Simulation summary

Q: What does r2SCAN on r2SCAN+rVV10 geometries give for a Hf atom (in C6H18HfN3; bonded to 3 N, and to 3 O of the surface) of the adsorbed product of the step Hf(NMe2)4 → Hf(NMe2)3* + NMe2* on clean (1̄11)-oriented monoclinic HfO₂ surface (at a coverage of 0.76/nm²) (remark: the product may have lower forms)?
A: The ground-state partial charge on Hf from Bader analysis is 2.46 e, the Hf Bader charge (core-hole state, incl. hole charge) is 2.51 e and the adsorbate's uptake of Bader electrons in response to core ionisation (overstates the charge transfer) is 0.40.